Simulation summary

r2SCAN gives a GaIrCa4(11-1) slab in C2/c (Ca termination above Ca and Ir) a surface energy of 0.7 J/m².
r2SCAN gives a zinc monoxide(21-30) slab in P6_3mc (ZnO termination above Zn2O2) a surface energy of 1.2 J/m².